DFT results

r2SCAN predicts that the point defect Ni_i in MgO (lowest-energy structure on the migration pathway) (remark: not checked against measurements) has a lowest principal value of the elastic dipole (positive if it expands the crystal) (charge 0) of 14.3 eV, a middle principal value of the elastic dipole (positive if it expands the crystal) (charge 0) of 22.5 eV and a highest principal value of the elastic dipole (positive if it expands the crystal) (charge 0) of 36.3 eV.
PBEsol predicts that the point defect C_i in rhombohedral LaAlO3 in R-3c (lowest-energy structure on the migration pathway) (remark: rough, as the host's stress is far from linear; a rival form or path lies close; depends on the cell's size; not checked against measurements) has a lowest principal value of the elastic dipole (positive if it expands the crystal) (charge +4, Fermi level at the valence band top) of 12.6 eV, a middle principal value of the elastic dipole (positive if it expands the crystal) (charge +4, Fermi level at the valence band top) of 22.1 eV and a highest principal value of the elastic dipole (positive if it expands the crystal) (charge +4, Fermi level at the valence band top) of 41.9 eV.
r2SCAN predicts that the point defect O_i in m-ZrO2 (most stable geometry for each charge state) (remark: not checked against measurements) has a lowest principal value of the elastic dipole (positive if it expands the crystal) (charge -2, Fermi level at the valence band top) of 0.0 eV, a middle principal value of the elastic dipole (positive if it expands the crystal) (charge -2, Fermi level at the valence band top) of 0.7 eV and a highest principal value of the elastic dipole (positive if it expands the crystal) (charge -2, Fermi level at the valence band top) of 11.1 eV.
PBEsol predicts that interstitial K in hexagonal La2O3 in P-3m1 (in the lowest form on its migration path) (remark: not checked against measurements) has a lowest principal value of the elastic dipole (positive if it expands the crystal) (charge +1, Fermi level at the valence band top) of 6.4 eV, a middle principal value of the elastic dipole (positive if it expands the crystal) (charge +1, Fermi level at the valence band top) of 13.7 eV and a highest principal value of the elastic dipole (positive if it expands the crystal) (charge +1, Fermi level at the valence band top) of 13.7 eV.
DD-r2SCAN gives the point defect C_i in AlN (most stable geometry for each charge state) (remark: not checked against measurements) a lowest principal value of the elastic dipole (positive if it expands the crystal) (charge +2, Fermi level at the valence band top) of 8.6 eV, a middle principal value of the elastic dipole (positive if it expands the crystal) (charge +2, Fermi level at the valence band top) of 8.6 eV and a highest principal value of the elastic dipole (positive if it expands the crystal) (charge +2, Fermi level at the valence band top) of 31.4 eV.
r2SCAN predicts that the Va_Ti–In_Ti pair in C54 TiSi2 in Fddd (lowest-energy structure on the migration pathway) (remark: a rival form or path lies close; not checked against measurements) has a lowest principal value of the elastic dipole (positive if it expands the crystal) of 0.6 eV, a middle principal value of the elastic dipole (positive if it expands the crystal) of 9.2 eV and a highest principal value of the elastic dipole (positive if it expands the crystal) of 11.7 eV.
DD-r2SCAN gives the point defect Va_B in c-BN (most stable geometry for each charge state) (remark: not checked against measurements) a lowest principal value of the elastic dipole (positive if it expands the crystal) (charge -2, Fermi level at the valence band top) of 0.5 eV, a middle principal value of the elastic dipole (positive if it expands the crystal) (charge -2, Fermi level at the valence band top) of 9.8 eV and a highest principal value of the elastic dipole (positive if it expands the crystal) (charge -2, Fermi level at the valence band top) of 9.8 eV.
HSE06 predicts that the N_i–H_i pair in monoclinic HfO2 in P21/c (most stable geometry for each charge state) (remark: not checked against measurements) has a lowest principal value of the elastic dipole (positive if it expands the crystal) (charge +2, Fermi level at the valence band top) of 5.1 eV, a middle principal value of the elastic dipole (positive if it expands the crystal) (charge +2, Fermi level at the valence band top) of 7.3 eV and a highest principal value of the elastic dipole (positive if it expands the crystal) (charge +2, Fermi level at the valence band top) of 12.4 eV.
DD-r2SCAN predicts that the H_i–F_i pair in zinc-blende SiGe (alloy with ordered site occupancies, energetically preferred defect structure taken separately for each charge) (remark: not checked against measurements) has a lowest principal value of the elastic dipole (positive if it expands the crystal) (charge 0) of 8.5 eV, a middle principal value of the elastic dipole (positive if it expands the crystal) (charge 0) of 8.5 eV and a highest principal value of the elastic dipole (positive if it expands the crystal) (charge 0) of 11.2 eV.
DD-r2SCAN predicts that the Sn_Si–Al_Si pair in Si (most stable geometry for each charge state) (remark: the pair may not be bound) has a lowest principal value of the elastic dipole (positive if it expands the crystal) (charge -1, Fermi level at the valence band top) of 9.8 eV, a middle principal value of the elastic dipole (positive if it expands the crystal) (charge -1, Fermi level at the valence band top) of 10.4 eV and a highest principal value of the elastic dipole (positive if it expands the crystal) (charge -1, Fermi level at the valence band top) of 10.4 eV.
r2SCAN gives the point defect As_Ge in rutile GeO2 (most stable geometry for each charge state) (remark: not checked against measurements) a lowest principal value of the elastic dipole (positive if it expands the crystal) (charge +1, Fermi level at the valence band top) of -4.0 eV, a middle principal value of the elastic dipole (positive if it expands the crystal) (charge +1, Fermi level at the valence band top) of -2.1 eV and a highest principal value of the elastic dipole (positive if it expands the crystal) (charge +1, Fermi level at the valence band top) of 2.6 eV.
DD-r2SCAN gives the O_i–F_C pair in 4H-SiC (most stable geometry for each charge state) (remark: not checked against measurements) a lowest principal value of the elastic dipole (positive if it expands the crystal) (charge +1, Fermi level at the valence band top) of 6.1 eV, a middle principal value of the elastic dipole (positive if it expands the crystal) (charge +1, Fermi level at the valence band top) of 9.8 eV and a highest principal value of the elastic dipole (positive if it expands the crystal) (charge +1, Fermi level at the valence band top) of 25.4 eV.
r2SCAN predicts that the point defect F_i in bcc Ta (lowest-energy structure on the migration pathway) (remark: the same calculation in PBEsol missed its lab check) has a lowest principal value of the elastic dipole (positive if it expands the crystal) of 10.1 eV, a middle principal value of the elastic dipole (positive if it expands the crystal) of 10.1 eV and a highest principal value of the elastic dipole (positive if it expands the crystal) of 16.3 eV.
HSE06 predicts that the H_i–Va_B pair in cubic BAs in F-43m (most stable geometry for each charge state) (remark: not checked against measurements) has a lowest principal value of the elastic dipole (positive if it expands the crystal) (charge 0) of 0.4 eV, a middle principal value of the elastic dipole (positive if it expands the crystal) (charge 0) of 0.4 eV and a highest principal value of the elastic dipole (positive if it expands the crystal) (charge 0) of 8.5 eV.
r2SCAN gives the Va_O–Cl_O pair in alpha-Al2O3 (lowest-energy structure on the migration pathway) (remark: a rival form or path lies close; the pair may not be bound; not checked against measurements) a lowest principal value of the elastic dipole (positive if it expands the crystal) (charge +3, Fermi level at the valence band top) of 12.3 eV, a middle principal value of the elastic dipole (positive if it expands the crystal) (charge +3, Fermi level at the valence band top) of 18.8 eV and a highest principal value of the elastic dipole (positive if it expands the crystal) (charge +3, Fermi level at the valence band top) of 52.6 eV.
HSE06 predicts that the point defect Ga_i in sinoite (Si2N2O) (lowest-energy structure on the migration pathway) (remark: not checked against measurements) has a lowest principal value of the elastic dipole (positive if it expands the crystal) (charge +1, Fermi level at the valence band top) of 4.5 eV, a middle principal value of the elastic dipole (positive if it expands the crystal) (charge +1, Fermi level at the valence band top) of 4.5 eV and a highest principal value of the elastic dipole (positive if it expands the crystal) (charge +1, Fermi level at the valence band top) of 10.1 eV.
r2SCAN predicts that the point defect F_O in InGaZnO4 in P2/m (chemically ordered cations, lowest-energy relaxed structure in each charge state) (remark: not checked against measurements) has a lowest principal value of the elastic dipole (positive if it expands the crystal) (charge +1, Fermi level at the valence band top) of 1.9 eV, a middle principal value of the elastic dipole (positive if it expands the crystal) (charge +1, Fermi level at the valence band top) of 2.9 eV and a highest principal value of the elastic dipole (positive if it expands the crystal) (charge +1, Fermi level at the valence band top) of 7.1 eV.
r2SCAN predicts that the Va_Co–Ga_Co pair in fluorite-type CoSi2 (lowest-energy structure on the migration pathway) (remark: not checked against measurements) has a lowest principal value of the elastic dipole (positive if it expands the crystal) of 5.3 eV, a middle principal value of the elastic dipole (positive if it expands the crystal) of 7.8 eV and a highest principal value of the elastic dipole (positive if it expands the crystal) of 7.8 eV.
r2SCAN gives the O_i–B_Si pair in beta-Si3N4 (most stable geometry for each charge state) (remark: not checked against measurements) a lowest principal value of the elastic dipole (positive if it expands the crystal) (charge -1, Fermi level at the valence band top) of -12.5 eV, a middle principal value of the elastic dipole (positive if it expands the crystal) (charge -1, Fermi level at the valence band top) of -6.1 eV and a highest principal value of the elastic dipole (positive if it expands the crystal) (charge -1, Fermi level at the valence band top) of -3.7 eV.
DD-r2SCAN predicts that the point defect Cr_Hf in HfZrO4 in Pc (alloy with ordered site occupancies, energetically preferred defect structure taken separately for each charge) (remark: the supercell may bias an open shell's anisotropy; not checked against measurements) has a lowest principal value of the elastic dipole (positive if it expands the crystal) (charge 0) of -8.5 eV, a middle principal value of the elastic dipole (positive if it expands the crystal) (charge 0) of -6.7 eV and a highest principal value of the elastic dipole (positive if it expands the crystal) (charge 0) of 2.4 eV.
r2SCAN gives the point defect Co_Ga in β-Ga2O3 in C2/m (most stable geometry for each charge state) (remark: the supercell may bias an open shell's anisotropy; not checked against measurements) a lowest principal value of the elastic dipole (positive if it expands the crystal) (charge -1, Fermi level at the valence band top) of 3.4 eV, a middle principal value of the elastic dipole (positive if it expands the crystal) (charge -1, Fermi level at the valence band top) of 4.1 eV and a highest principal value of the elastic dipole (positive if it expands the crystal) (charge -1, Fermi level at the valence band top) of 5.0 eV.
HSE06 predicts that the point defect H_i in C in Fd-3m (most stable geometry for each charge state) has a lowest principal value of the elastic dipole (positive if it expands the crystal) (charge 0) of 3.6 eV, a middle principal value of the elastic dipole (positive if it expands the crystal) (charge 0) of 3.6 eV and a highest principal value of the elastic dipole (positive if it expands the crystal) (charge 0) of 35.7 eV.
HSE06 gives the point defect Mn_Ge in Ge (most stable geometry for each charge state) a lowest principal value of the elastic dipole (positive if it expands the crystal) (charge -1, Fermi level at the valence band top) of -2.2 eV, a middle principal value of the elastic dipole (positive if it expands the crystal) (charge -1, Fermi level at the valence band top) of 5.6 eV and a highest principal value of the elastic dipole (positive if it expands the crystal) (charge -1, Fermi level at the valence band top) of 5.6 eV.
r2SCAN predicts that Co on Zn's site in wurtzite ZnO in P63mc (in its lowest form at each charge) (remark: not checked against measurements) has a lowest principal value of the elastic dipole (positive if it expands the crystal) (charge +1, Fermi level at the valence band top) of 0.5 eV, a middle principal value of the elastic dipole (positive if it expands the crystal) (charge +1, Fermi level at the valence band top) of 1.1 eV and a highest principal value of the elastic dipole (positive if it expands the crystal) (charge +1, Fermi level at the valence band top) of 1.9 eV.
r2SCAN gives the point defect In_Ti in α-Ti (remark: the same calculation in PBEsol missed its lab check) a lowest principal value of the elastic dipole (positive if it expands the crystal) of 1.7 eV, a middle principal value of the elastic dipole (positive if it expands the crystal) of 1.7 eV and a highest principal value of the elastic dipole (positive if it expands the crystal) of 4.7 eV.
DD-r2SCAN gives the point defect Sc_In in bixbyite In2O3 (most stable geometry for each charge state) (remark: the supercell may bias an open shell's anisotropy; not checked against measurements) a lowest principal value of the elastic dipole (positive if it expands the crystal) (charge +1, Fermi level at the valence band top) of -1.6 eV, a middle principal value of the elastic dipole (positive if it expands the crystal) (charge +1, Fermi level at the valence band top) of 0.0 eV and a highest principal value of the elastic dipole (positive if it expands the crystal) (charge +1, Fermi level at the valence band top) of 1.6 eV.
RPBE predicts that the point defect Ge_Si in B20 CoSi in P213 (remark: a doubtful electronic state; not checked against measurements) has a lowest principal value of the elastic dipole (positive if it expands the crystal) of 3.7 eV, a middle principal value of the elastic dipole (positive if it expands the crystal) of 3.7 eV and a highest principal value of the elastic dipole (positive if it expands the crystal) of 4.9 eV.
RPBE predicts that the point defect Sb_Si in tetragonal MoSi2 (remark: not checked against measurements) has a lowest principal value of the elastic dipole (positive if it expands the crystal) of 11.3 eV, a middle principal value of the elastic dipole (positive if it expands the crystal) of 12.8 eV and a highest principal value of the elastic dipole (positive if it expands the crystal) of 12.8 eV.
PBEsol gives the Va_Ga–Al_Ga pair in GaN (lowest-energy structure on the migration pathway) (remark: a rival form or path lies close; not checked against measurements) a lowest principal value of the elastic dipole (positive if it expands the crystal) (charge -3, Fermi level at the valence band top) of 0.3 eV, a middle principal value of the elastic dipole (positive if it expands the crystal) (charge -3, Fermi level at the valence band top) of 0.5 eV and a highest principal value of the elastic dipole (positive if it expands the crystal) (charge -3, Fermi level at the valence band top) of 6.8 eV.
DD-r2SCAN predicts that the H_i–N_O pair in cassiterite (SnO2) (most stable geometry for each charge state) (remark: not checked against measurements) has a lowest principal value of the elastic dipole (positive if it expands the crystal) (charge 0) of 3.2 eV, a middle principal value of the elastic dipole (positive if it expands the crystal) (charge 0) of 4.4 eV and a highest principal value of the elastic dipole (positive if it expands the crystal) (charge 0) of 7.2 eV.
RPBE gives the Va_W–Cu_W pair in W (lowest-energy structure on the migration pathway) (remark: the same calculation in PBEsol missed its lab check) a lowest principal value of the elastic dipole (positive if it expands the crystal) of -15.9 eV, a middle principal value of the elastic dipole (positive if it expands the crystal) of -14.4 eV and a highest principal value of the elastic dipole (positive if it expands the crystal) of -14.4 eV.
DD-r2SCAN gives the point defect Zn_i in cuprite (Cu2O) (lowest-energy structure on the migration pathway) (remark: a rival form or path lies close; not checked against measurements) a lowest principal value of the elastic dipole (positive if it expands the crystal) (charge 0) of 1.3 eV, a middle principal value of the elastic dipole (positive if it expands the crystal) (charge 0) of 2.8 eV and a highest principal value of the elastic dipole (positive if it expands the crystal) (charge 0) of 6.4 eV.